AlF3 on Ru(0001); detailed balance with unit sticking on r2SCAN+rVV10//rev-vdW-DF2 (remark: the same calculation in rev-vdW-DF2 missed its lab check on binding energies); log10 of the desorption rate constant in s⁻¹ (200 °C) -4.0; log10 of the desorption rate constant in s⁻¹ (300 °C) -0.5; log10 of the desorption rate constant in s⁻¹ (400 °C) 2.0
atomic I on the mixed Al/Ni-terminated NiAl(110) surface; detailed balance with unit sticking on RPBE//rev-vdW-DF2 (remark: the same calculation in rev-vdW-DF2 missed its lab check on binding energies); log10 of the desorption rate constant in s⁻¹ (200 °C) -8.5; log10 of the desorption rate constant in s⁻¹ (300 °C) -4.6; log10 of the desorption rate constant in s⁻¹ (400 °C) -1.9
SiFI3* on Si/Ti-terminated Ti5Si3(0001); detailed balance with unit sticking on rev-vdW-DF2 (remark: this method missed its lab check on binding energies; some starts fell apart, so it may be short-lived); log10 of the desorption rate constant in s⁻¹ (200 °C) -3.9; log10 of the desorption rate constant in s⁻¹ (300 °C) -0.5; log10 of the desorption rate constant in s⁻¹ (400 °C) 1.9
CH3NCH2 adsorbed on the Al-terminated θ-CuAl2(001) surface; detailed balance with unit sticking on rev-vdW-DF2 (remark: this method missed its lab check on binding energies); log10 of the desorption rate constant in s⁻¹ (200 °C) -6.7; log10 of the desorption rate constant in s⁻¹ (300 °C) -2.4; log10 of the desorption rate constant in s⁻¹ (400 °C) 0.6
atomic F adsorbed on Si-terminated C49-TiSi2(021) (axes a < c < b); detailed balance with unit sticking on optB88-vdW//rev-vdW-DF2 (remark: the same calculation in rev-vdW-DF2 missed its lab check on binding energies); log10 of the desorption rate constant in s⁻¹ (200 °C) -40.1; log10 of the desorption rate constant in s⁻¹ (300 °C) -30.5; log10 of the desorption rate constant in s⁻¹ (400 °C) -23.8
surface-bound SiClI3 on silicon-terminated Mo3Si(110); detailed balance with unit sticking on r2SCAN+rVV10//rev-vdW-DF2 (remark: the same calculation in rev-vdW-DF2 missed its lab check on binding energies; some starts fell apart, so it may be short-lived); log10 of the desorption rate constant in s⁻¹ (200 °C) -6.8; log10 of the desorption rate constant in s⁻¹ (300 °C) -2.7; log10 of the desorption rate constant in s⁻¹ (400 °C) 0.2
WO2F2 adsorbed on W(110); detailed balance with unit sticking on RPBE//rev-vdW-DF2 (remark: the same calculation in rev-vdW-DF2 missed its lab check on binding energies); log10 of the desorption rate constant in s⁻¹ (200 °C) -5.5; log10 of the desorption rate constant in s⁻¹ (300 °C) -1.5; log10 of the desorption rate constant in s⁻¹ (400 °C) 1.3
HCl adsorbed on Si-terminated PtSi(011) (axes b < a < c); detailed balance with unit sticking on optB88-vdW//rev-vdW-DF2 (remark: the same calculation in rev-vdW-DF2 missed its lab check on binding energies); log10 of the desorption rate constant in s⁻¹ (200 °C) 11.3; log10 of the desorption rate constant in s⁻¹ (300 °C) 11.7; log10 of the desorption rate constant in s⁻¹ (400 °C) 12.0
AlH(N(CH3)2)2(ads) on RhAl(110) with Al/Rh surface termination; detailed balance with unit sticking on optB88-vdW//rev-vdW-DF2 (remark: the same calculation in rev-vdW-DF2 missed its lab check on binding energies); log10 of the desorption rate constant in s⁻¹ (200 °C) -15.3; log10 of the desorption rate constant in s⁻¹ (300 °C) -9.3; log10 of the desorption rate constant in s⁻¹ (400 °C) -5.1
CH3Br on Mo(110); detailed balance with unit sticking on r2SCAN+rVV10//rev-vdW-DF2 (remark: the same calculation in rev-vdW-DF2 missed its lab check on binding energies); log10 of the desorption rate constant in s⁻¹ (200 °C) 4.8; log10 of the desorption rate constant in s⁻¹ (300 °C) 6.5; log10 of the desorption rate constant in s⁻¹ (400 °C) 7.7
CpH adsorbed on Si-terminated TaSi2(10-12); detailed balance with unit sticking on optB88-vdW//rev-vdW-DF2 (remark: the same calculation in rev-vdW-DF2 missed its lab check on binding energies); log10 of the desorption rate constant in s⁻¹ (200 °C) 5.9; log10 of the desorption rate constant in s⁻¹ (300 °C) 8.1; log10 of the desorption rate constant in s⁻¹ (400 °C) 9.5
SiClF3 on Si-terminated h-MoSi2(10-11); detailed balance with unit sticking on rev-vdW-DF2 (remark: this method missed its lab check on binding energies); log10 of the desorption rate constant in s⁻¹ (200 °C) 13.2; log10 of the desorption rate constant in s⁻¹ (300 °C) 13.6; log10 of the desorption rate constant in s⁻¹ (400 °C) 13.7